DFT results

With B2GP-PLYP-D3(BJ)//ωB97X-D3(BJ), we obtain for the gas-phase dissociative electron attachment e⁻ + TiCp2Me2 → TiCpMe2 + Cp⁻ (remark: not checked against measurements) a 0 K thermochemical limit for the reaction of 1.77 eV.